1. atomic H adsorbed on Al-terminated Al3Ti(110) precovered with 11.4 C per nm², 1.4 nm² cell: rev-vdW-DF2 (remark: this method missed its lab check on clean surfaces; the surface itself rearranges; may include a further rebuilding of the surface) ΔEf (vs. H2(g)) -0.65 eV, change in adsorption energy relative to the clean surface (positive = weaker binding) -0.50 eV
2. W on Zn's site with added H near the interface of amorphous Al2O3 on amorphous InGaZn4O7, 0.0 Å into the amorphous Al2O3 from interface 1: r2SCAN (remark: one site in one model; the passivant doesn't stay bonded at the defect; a lower electronic state wasn't relaxed; its depth differs with its charge; not checked against measurements) energy required to remove the H atom to a free neutral atom at fixed defect charge +1 1.59 eV